Simulation summary

crystal  system  method  remark  result
A-lanthana  zirconium incorporated on the lanthanum sublattice (ZrLa), total spin moment of 0 μB in the +1 charge state and 1 μB in the 0 charge state, with a metastable structure in the +1 charge state  HISS  this method missed its lab check  charge-state transition level (+/0) referenced to the VBM 5.40 eV; charge-state transition level (+/0) under the CBM 0.49 eV
low-density amorphous InGaZnO₄ (5.53 g/cm³)  O atom (bonded to 1 In, 2 Ga and 1 Zn; 2.92 Å from the defect) at interstitial H (charge +1; as a hydroxyl; nearest metals Zn at 2.5 Å, Ga at 2.5 Å, Zn at 2.5 Å, Ga at 2.7 Å and Zn at 3.0 Å)  r2SCAN  not checked against measurements; a learned potential made the glass; without the cell's charged background, about 0.2 eV higher per unit of positive charge; with the core hole its sign may differ  initial-state chemical shift of the O 1s binding energy from its mean in the defect-free film 1.36 eV; initial-state contribution to the O 1s binding energy shift, referenced to the same atom with no defect present 0.21 eV